We ran r2SCAN+rVV10 on the etch step (*O)3Si(OH) + HF(g) + H2O(g) → (*O)2SiF(OH) + *OH + H2O(g) (HF breaking the Si-O back bond, with H2O as the proton's relay) on amorphous SiO2 with 1.4 free OH per nm² (at the Si that starts bonded to O at 1.62, O at 1.63, O at 1.65 and O at 1.66 Å, whose 1.66 Å bond breaks, 1.45 nm² cell) (remark: one patch of a glass that a learned potential made; one site of one small amorphous model; the surface is metastable, as it has a lower form; so low a frequency is only rough) and found that its lower-bound value of the transition structure's imaginary frequency is 132 cm^-1.
When the reaction SiHCl(g) + H* → SiH2Cl* (insertion in a surface bond) at a surface Si atom on H-passivated Si(111) (1.15 nm² supercell) is calculated with r2SCAN+rVV10 (remark: so low a frequency is only rough), the saddle-point imaginary-mode frequency (lower bound) is 169 cm^-1.
When the etch step (*Ge)(*Si)SiF2 + HF(g) + H2O(g) → (*Si)SiF3 + *GeH + H2O(g) (HF breaking the Si-Ge back bond, with H2O as the proton's relay; once the site has reacted with 1 HF) on (100)-(2×1) Si0.5Ge0.5 with one H on each dimer atom (Si site starting with two Si–F bonds (1.60, 1.60 Å), one Si–Si bond (2.35 Å) and one Si–Ge bond (2.38 Å), 1.22 nm² periodic cell) is calculated with r2SCAN+rVV10 (remark: one random arrangement of the alloy), the lower bound for the TS imaginary mode (magnitude) is 99 cm^-1.
We ran r2SCAN+rVV10 on the etch step PF3(g) → F (on 1 In and 1 Zn) + PF2 (on 1 O) (PF3 breaking its P-F bond) on amorphous InGaZnO4 (bare surface) (1.16 nm² surface cell) (remark: one patch of a glass that a learned potential made; so low a frequency is only rough) and found that its lower-bound value of the transition structure's imaginary frequency is 95 cm^-1.
We ran r2SCAN+rVV10 on the etch step (*N)2(*NH)SiH + HF(g) + H2O(g) → (*N)2(*NH)SiF + H2(g) + H2O(g) (HF replacing H, with H2O as the proton's relay) on (0001)-oriented β-Si3N4 covered by NH2 and NH species at respective areal densities of 6.0 and 6.0 per nm² (1.50 nm² surface cell) and found that its lower-bound value of the transition structure's imaginary frequency is 581 cm^-1.
We ran r2SCAN+rVV10 on the reaction O-H* + MoO2Cl2 → O-MoO2Cl* + HCl on a-WO3 with 4.1 OH/nm² (W native oxide model) (1.46 nm² supercell) (remark: one patch of a glass that a learned potential made; other bonds change too) and found that its minimum possible magnitude of the transition state's imaginary frequency is 520 cm^-1 and its ZPE(TS) − ZPE(separated reactants) is -0.07 eV.
When the etch step (*Ge)(*GeH)GeF2 + HF(g) + H2O(g) → (*Ge)GeF3 + *GeH2 + H2O(g) (HF breaking the Ge-Ge chain bond, with H2O as the proton's relay; once the site has reacted with 1 HF) on H-covered Ge(110) with one adatom bound to each topmost Ge (1.36 nm² surface cell) is calculated with r2SCAN+rVV10, the lower-bound value of the transition structure's imaginary frequency is 215 cm^-1.
When the etch step (*NH)2(*O)Si(OH) + HF(g) → (*NH)2SiF(OH) + *OH (HF breaking the Si-O back bond, with a neighbouring group of the surface as the proton's relay) on amorphous Si2N2O with 1.7 × 10¹⁴ NH2/cm², 3.4 × 10¹⁴ OH/cm² and 3.4 × 10¹⁴ NH/cm² (cleavage of the 1.66 Å bond of the Si initially coordinated by O at 1.62 and 1.66 Å and N at 1.70 and 1.73 Å, cell area 1.18 nm²) is calculated with r2SCAN+rVV10 (remark: one patch of a glass that a learned potential made; one site of one small amorphous model; the saddle covers only a later part of the step; the surface is metastable, as it has a lower form), the lower-bound value of the transition structure's imaginary frequency is 1556 cm^-1.